Compound & Symmetry & Case & Method & Remark & Calculated band gap Eg [eV] & measured \\
\hline
Ag2Au2AsF(010) & Fdd2 & 7.1 Å slab & HSE06 hybrid DFT & - & 0.79 & - \\
InGa5Te4S2 & Cm & two-dimensional crystal, 3L & HISS & - & 1.96 & - \\
RbInBr2 & C2/c & - & evGW0@r²SCAN & - & 3.86 & - \\
Zn2SnO4 & Cmmm & - & GW (G₀W₀@r²SCAN) & - & 2.37 & - \\
Ti2Pd2Sn & R-3m & - & r²SCAN+SOC & - & 0.00 & - \\
CoPtNi2(110) & P4mm & 7.4 Å slab & HSE06 hybrid DFT & - & 0.00 & - \\
SrSnO3 & R-3c & - & B3LYP & - & 3.76 & SrSnO3 (Pnma): optical gap 3.88 eV (298 K, direct allowed, undoped sample, UV-visible absorption) \\
YHI2 & R3m & - & r²SCAN+D3(BJ) & - & 3.18 & - \\
NaO4I(001) & C2/c & 11.7 Å slab & HSE06 hybrid DFT & - & 4.04 & - \\
Sc6AsP2Sb3 & C2/m & - & HSEsol+SOC & - & 0.00 & - \\
Sc2ZnAl3 & P6_3/mmc & - & SG4 & - & 0.00 & - \\
Mg4ZnSSe4 & P1 & - & HSE06 hybrid DFT & - & 3.52 & - \\
K2Pd2CoS4(110) & Fmmm & 7.9 Å slab & HSE06 hybrid DFT & doubtful & 0.23 & - \\
V2CGe(11-20) & R3m & 4.4 Å slab & HSE12s & - & 0.00 & bulk V2CGe (MAX phase, P63/mmc): band gap 0 eV (a metal, no gap) \\
Mg2GeSe4 & Fd-3m & - & HSE06 hybrid DFT & - & 0.19 & Mg2GeSe4 (orthorhombic, Pnma): band gap 2.02 eV (single crystal) \\
Pd3AuSn2Sb6(0001) & R-3 & 7.5 Å slab & HSE06 hybrid DFT & - & 0.00 & - \\